First-principles data

Compound, Case, Functional, Remark, Molecular adsorption energy (negative if bound) [eV]
a-SiO₂ with an OH site density of 4.1 sites/nm², "2,2,6,6-tetramethyl-3,5-heptanedione (enol) adsorbed, slab cell with a surface area of 1.45 nm²", optB88-vdW//r2SCAN+rVV10, not checked against measurements; one patch of a glass that a learned potential made; the slab has a lower form, -1.53
bare W(110), "tetrakis(dimethylamido)zirconium adsorbed, 1.13 nm² cell", rev-vdW-DF2//r2SCAN+rVV10, this method missed its lab check on desorption, -3.57
clean Mo(110), "bis(ethylbenzene)molybdenum adsorbed on a full inhibitor layer of aniline (bound by aniline → C6H6N* + ½ H2; 2.6 per nm²), slab cell with a surface area of 1.54 nm²", rev-vdW-DF2//r2SCAN+rVV10, not checked against measurements; a structure isn't fully relaxed, -0.80
clean Ru(0001), "HfCl4 adsorbed on a full inhibitor layer of isopropanol (bound by iPrOH → C3H7O* + ½ H2; 3.8 per nm²), less one molecule per cell,, slab cell with a surface area of 1.57 nm²", r2SCAN+rVV10, "not checked against measurements; the inhibitors move aside, over an unknown barrier", -3.42
bare Cu(111), "bis(cyclopentadienyl)ruthenium adsorbed on a full inhibitor layer of 3-hexyne (bound by hexyne → C6H9* + ½ H2; 2.7 per nm²), less one molecule per cell,, 1.48 nm² cell", r2SCAN+rVV10, not checked against measurements, -0.90
a-HfO₂ with an OH site density of 6.7 sites/nm², "bis(cyclopentadienyl)dimethylhafnium adsorbed on a full inhibitor layer of butanethiol (bound by BuSH + OH* → C4H9S* + H2O; 3.3 per nm²), slab cell with a surface area of 1.19 nm²", r2SCAN+rVV10, not checked against measurements; one patch of a glass that a learned potential made, -0.72
amorphous Si3N4 with 4.3 NH2 and 4.3 NH per nm², "tricarbonyl(trimethylenemethane)ruthenium adsorbed on a full inhibitor layer of butyltrihydroxysilane (bound by Si(nBu)(OH)3 + NH2* → SiC4H11O3* + NH3; 3.4 per nm²), less one molecule per cell,, 1.16 nm² cell", HSE06-D3(BJ)//r2SCAN+rVV10, not checked against measurements; one patch of a glass that a learned potential made; the reference layer relaxed to a lower form; the slab has a lower form, -0.70
pristine amorphous Al₂O₃, "MoCl5 adsorbed, slab cell with a surface area of 1.11 nm²", rev-vdW-DF2//r2SCAN+rVV10, this method missed its lab check on desorption; one patch of a glass that a learned potential made; the adsorbed molecule has a nearly broken bond, -2.51
a-TiO₂ with an OH site density of 4.1 sites/nm², "TiCl4 adsorbed on a full inhibitor layer of bis(dimethylamino)dimethylsilane (bound by SiMe2(NMe2)2 + H* → SiC4H12N* + C2H7N; 2.0 per nm²), less one molecule per cell,, slab cell with a surface area of 1.46 nm²", r2SCAN+rVV10, not checked against measurements; one patch of a glass that a learned potential made, -1.05
hydroxylated m-ZrO₂(1̄11) with 4.5 × 10¹⁴ bridging OH/cm², "tricarbonyl(trimethylenemethane)ruthenium adsorbed on a full inhibitor layer of butanal (bound by butanal + H* → C4H9O*; 3.0 per nm²), less one molecule per cell,, slab cell with a surface area of 1.33 nm²", HSE06-D3(BJ)//r2SCAN+rVV10, not checked against measurements, -1.04
bare TiN(100), "tetrakis(dimethylamido)hafnium adsorbed, 1.16 nm² cell", rev-vdW-DF2//r2SCAN+rVV10, not checked against measurements, -2.52